Simulation summary

* MgFe3C [No. 221], v_Fe^0 center, vs. pure elements, 35 atoms/cell: DFT (PBEsol) defect formation energy 1.3 eV
* La2Pd3InSi4 [No. 115], v_Si^0 center (site 3 of 3), vs. pure elements, 30 atoms/cell: DFT (PBEsol) defect formation energy 1.5 eV
* Au6AgSn5 [No. 6], v_Sn^0 center (site 5 of 5), vs. pure elements, 24 atoms/cell: MS-B86bl (remark: doubtful: it includes the strain energy of another functional's geometry) defect formation energy 1.5 eV
* Sc3Zn2Ga [P4/mmm], neutral Sc-on-Zn antisite, 24-atom cell, from the pure elements: DFT (PBEsol) defect formation energy 1.8 eV
* CaSn2Sb [P4/mmm], neutral Sb-on-Sn antisite, 32-atom cell, from the pure elements: vdW-DF3-opt2 (remark: doubtful: it includes the strain energy of another functional's geometry) defect formation energy 0.1 eV
* Pb7Se6Te [No. 166], Se_Pb^0 center (site 3 of 4), vs. pure elements, 42 atoms/cell: r2SCAN meta-GGA defect formation energy 2.8 eV
* RuNi8 [I4/mmm], neutral Ru-on-Ni antisite (next to 11 Ni and 1 Ru), 27-atom cell, Ni-rich: SCAN+rVV10 (remark: doubtful: it includes the strain energy of another functional's geometry) defect formation energy 0.1 eV
* HfSnS2Te2 [No. 156], Te_S^0 center (site 1 of 4), vs. pure elements, 36 atoms/cell: rVV10 defect formation energy 1.2 eV